Computed values

As1 Ga1 H1 Rb1 (P6₃mc, hexagonal), fixed RbAlAsH cell by PBEsol -> bulk modulus B 35 GPa
Ag6ZnGa (P4/mmm) by r²SCAN -> bulk modulus B 102 GPa
Ag2 Sr1 Te2 (I4/mmm, tetragonal) by r²SCAN -> bulk modulus B 45 GPa
Hf1 O1 Ti3 (Pm3̄m, cubic) by r²SCAN -> bulk modulus B 150 GPa